Simulation summary

revTPSS run on HfTaZr2Ti4Si8 in Cm, No. 8 (remark: doubtful: it includes the strain energy of another functional's geometry) finished: mixing energy relative to HfZrTi2Si4 and TaZrTi2Si4 in the Pm structure = -1.167 meV/atom